Calculated properties

Compound & Case & Functional & Remark & Nuclear quadrupole coupling constant C_Q of ¹⁷O [MHz] \\
\hline
amorphous InGaZnO4 (cooled at 3 K/ps) & O atom (bonded to 1 In, 1 Ga and 1 Zn at 1.86 to 2.08 Å), defect-free, quenched sample 3 & HSE06 on r2SCAN geometries & such values missed their lab check; a learned potential made the glass & 4.53 \\